Crystal & Space group & Functional & Remark & Hole mass (harmonic mean over directions) [m_e] \\
\hline
rhombohedral YScGa2O6 & No. 146 & GGA-PBE & doubtful & 2.186 \\
tetragonal Ca2TiSnO6 & No. 123 & GGA-PBE & doubtful & 1.152 \\